We ran r2SCAN on Cu2InGaO4 (C2/m) and found that its elastic-constant Debye temperature T_D is 409.4 K.
When TaIr3 (P63/mmc) is calculated with vdW-DF3-opt1, the enthalpy of formation is -0.68 eV/atom.
We ran PBEsol on Ta2Nb2CN (P3m1) and found that its bulk resistivity at room temperature is 19.1 micro-ohm cm.
When Cs2CoCl6 (Fm-3m) is calculated with HSE06, the net magnetization is 0.11 μ_B/atom.